Simulation summary

YInGa2O6 (R3) by PBEsol → electron effective mass m* 0.28 m_e
BaCaHf2O6 (Imm2) by RPBE → electron effective mass m* 0.84 m_e